Task: estimate the r2SCAN+rVV10 result for Sc5Sb4Te (010) in #71.
Answer: specific surface energy 0.69 J/m^2